When monoclinic Cu3AgZn2Si2S8 (C2, no. 5) is calculated with DFT-PBEsol, the theoretical band gap Eg is 1.5 eV.
When a (001)-oriented film of Co3PtNi2 (about 10 Å thick, with Cu for the outermost Co) is calculated with DFT-HSE06, the theoretical band gap Eg is 0.0 eV.
We ran DFT-PBEsol on orthorhombic NbVMoAl (Ama2, no. 40) and found that its theoretical band gap Eg is 0.0 eV.
When monoclinic Zr2S3 (C2/m, no. 12) is calculated with DFT-HSE06, the theoretical band gap Eg is 0.0 eV.
We ran MS-PBEl on orthorhombic Fe6AlSi5 (Immm, no. 71) and found that its theoretical band gap Eg is 0.0 eV.
We ran DFT (LDA) on the (11-20) surface plane of rhombohedral CoPtGe4 (R-3m, no. 166) (8.1 Å film) and found that its theoretical band gap Eg is 0.0 eV.
Experimentally, bulk RhP2 (P21/c) has an optical gap of 1.0 eV (powder, 298 K, approximate, diffuse reflectance). When the (100) surface plane of arsenopyrite-type RhP2 (5.3 Å film) is calculated with rev-vdW-DF2, the theoretical band gap Eg is 0.0 eV.
When the (11-20) surface plane of hexagonal Nb2WCN2 (P-6m2, no. 187) (4.4 Å film) is calculated with DFT-r2SCAN, the theoretical band gap Eg is 0.0 eV.